At the HSE level, Pt on Ti's site in tetragonal SrTiO3 (space group I4/mcm) (charge -1, spin 1/2, about C1 symmetry, nucleus: Ti with 6 O at 1.79 to 2.03 Å, 3.93 Å from the atom with the most spin) (remark: some of the distortion may be the host's own) shows a net unpaired spin inside the atomic Voronoi polyhedron of 0.047 electrons, an atomic s spin population ρs (PAW sphere) of 0.003 electrons, a site-projected net spin of p character (PAW sphere) of 0.004 electrons and a Nd↑ − Nd↓ in the atom's PAW sphere of 0.050 electrons. According to transition-state theory on RPBE//r2SCAN+rVV10, the reaction O-Sn(tBu)(NMe2)2* + H2O → O-Sn(tBu)(NMe2)(OH)* + HNMe2 (co-reactant's ligand exchange; following O-H* + Sn(tBu)(NMe2)3 → O-Sn(tBu)(NMe2)2* + HNMe2; the grafted Sn is bonded to one O and one OH of the surface) on hydroxylated β-Ga2O3(010), with 5.8 terminal OH and 5.8 bridging OH per nm² (1.37 nm² cell) (remark: r2SCAN+rVV10 missed its lab check on barriers; a higher saddle may lie on the way; a lower path may exist; the barrier may be largely the molecule's release from another site) has a log10 r (r in s⁻¹ per free site), from the gas phase at 1 Torr and 100 °C of 0.7, a log10 r (r in s⁻¹ per free site), from the gas phase at 1 Torr and 200 °C of 1.1, a log10 r (r in s⁻¹ per free site), from the gas phase at 1 Torr and 300 °C of 1.3 and a log10 r (r in s⁻¹ per free site), from the gas phase at 1 Torr and 400 °C of 1.5. According to r²SCAN, S migration by the interstitial mechanism in ZrN (space group Fm-3m) (at rest S takes a site of N and pushes that atom out, at the highest saddle for diffusion in three dimensions, S next to 4 N and 4 Zr, host N displaced off the lattice sites) has a lower local-mode energy ħω_⊥ of sulfur transverse to the path (frozen host) of 63 meV and a higher vibrational energy ħω of S perpendicular to the migration path (host atoms fixed) of 63 meV. According to DD-PBE0 on HSE06 geometries, N on O's site next to Nb on Hf's site in monoclinic HfO2 (space group P21/c) (charge -1, spin 1/2, on the O site with 4 Hf at a mean 2.20 Å, about C1 symmetry, nucleus: Hf with 6 O at 2.06 to 2.25 Å and 1 N at 2.12 Å, 3.34 Å from the atom with the most spin, mean of 2 alike) (remark: hardly checked against measurements for such a metal; the isotropic part lacks core polarization) has an A_iso(¹⁷⁷Hf) of 19.7 MHz and a ¹⁷⁷Hf anisotropic hyperfine parameter b (A∥ = a + 2b) of -0.47 MHz.